1. ordered K₀.₅Na₁.₅S (space group P4̄m2, tetragonal): PBEsol elastic stiffness c33 48.22 GPa, elastic stiffness c44 7.02 GPa, Poisson's ratio (Hill) 0.314, aggregate compressional wave velocity VP 4.684 km/s, aggregate shear-wave velocity VS 2.438 km/s, Debye temperature ΘD from the average sound velocity 275.6 K
2. Mg4ZnO5 (space group I4/m): PBEsol elastic stiffness c33 288.9 GPa, elastic stiffness c44 131.9 GPa, Poisson's ratio (Hill) 0.222, aggregate compressional wave velocity VP 8.605 km/s, aggregate shear-wave velocity VS 5.143 km/s, Debye temperature ΘD from the average sound velocity 802.6 K